Calculated properties

1. gas-phase reaction In(OEt) → In + OEt: a collision-limit estimate on ωB97M-V//PBE0-D3(BJ) (remark: not checked against measurements; spin-orbit coupling is treated only roughly) log10 of the upper-bound first-order rate constant (s⁻¹) in the high-pressure limit at 200 °C -19.5, log10 of the upper-bound first-order rate constant (s⁻¹) in the high-pressure limit at 300 °C -13.2, log10 of the upper-bound first-order rate constant (s⁻¹) in the high-pressure limit at 400 °C -8.7
2. gas-phase reaction GeH3 → GeH2 + H: a collision-limit estimate on ωB97M-V//PBE0-D3(BJ) (remark: not checked against measurements) log10 of the upper-bound first-order rate constant (s⁻¹) in the high-pressure limit at 200 °C -10.1, log10 of the upper-bound first-order rate constant (s⁻¹) in the high-pressure limit at 300 °C -5.5, log10 of the upper-bound first-order rate constant (s⁻¹) in the high-pressure limit at 400 °C -2.3
3. gas-phase reaction PdF2 → PdF + F: a collision-limit estimate on PBE0-D3(BJ) (remark: not checked against measurements; spin-orbit coupling is treated only roughly; a ground state's spin is unsure) log10 of the upper-bound first-order rate constant (s⁻¹) in the high-pressure limit at 200 °C -15.6, log10 of the upper-bound first-order rate constant (s⁻¹) in the high-pressure limit at 300 °C -10.0, log10 of the upper-bound first-order rate constant (s⁻¹) in the high-pressure limit at 400 °C -6.0
4. gas-phase reaction PbCl3 → PbCl2 + Cl: a collision-limit estimate on ωB97M(2)//PBE0-D3(BJ) (remark: not checked against measurements) log10 of the upper-bound first-order rate constant (s⁻¹) in the high-pressure limit at 200 °C 5.4, log10 of the upper-bound first-order rate constant (s⁻¹) in the high-pressure limit at 300 °C 7.3, log10 of the upper-bound first-order rate constant (s⁻¹) in the high-pressure limit at 400 °C 8.7